{"compound": "InAl5P6", "space_group": "P3m1", "method": "GGA-PBEsol", "elastic constant C13 [GPa]": 44.30, "elastic constant C33 [GPa]": 165.4, "elastic constant C44 [GPa]": 33.66, "isotropic Poisson ratio (VRH)": 0.286, "estimated Vickers hardness (empirical correlation) [GPa]": 6.246, "polycrystalline longitudinal sound velocity [km/s]": 6.972}
{"compound": "NbCuAg", "space_group": "#194", "method": "vdW-DF", "ΔH_f [eV/atom]": 0.19}
{"compound": "Sc2SbBi", "space_group": "P63/mmc", "method": "LDA", "ΔH_f [eV/atom]": -0.95}
{"compound": "CrNi2Ag", "space_group": "#123", "system": "10 GPa", "method": "HSE", "calculated E_g [eV]": 0.00}
{"compound": "LaCo2Ga2B", "space_group": "P4/mmm", "system": "+1.12% shear strain between [100] and [001]", "method": "GGA-PBEsol", "remark": "without LO-TO splitting", "highest optical phonon frequency at Γ [cm⁻¹]": 560}
{"compound": "Cu4TiTe4", "space_group": "#121", "method": "BLYP", "calculated E_g [eV]": 0.97}
{"compound": "Sr2Ca2Mg2AsP3", "space_group": "Cm", "method": "r²SCAN", "mean atomic volume [A^3/atom]": 25.3}
{"compound": "KBaSb", "space_group": "#216", "method": "AM05", "relative permittivity ε_r (electronic contribution, averaged over directions)": 6.142, "long-wavelength index of refraction (isotropic average)": 2.478, "refractive index difference n_e − n_o": 0.000}